First-principles data

* Ni3C (space group R-3c): DFT-r2SCAN shear modulus 71 GPa, Young's modulus (Y) 193 GPa
* Ga2SiS (110) (space group I-42d): DFT-r2SCAN ionization potential 5.33 eV